First-principles data

Ti2Nb2Ru in R-3m, No. 166
functional: HSE06
remark: doubtful: the cell and its end members may not have kept one structure
mixing energy relative to Ti4Ru and Nb4Ru in the R-3m structure: 81.67 meV/atom

TiNb3Ru in R3m, No. 160
functional: WC
remark: doubtful: it includes the strain energy of another functional's geometry
mixing energy relative to Ti4Ru and Nb4Ru in the R-3m structure: 23.28 meV/atom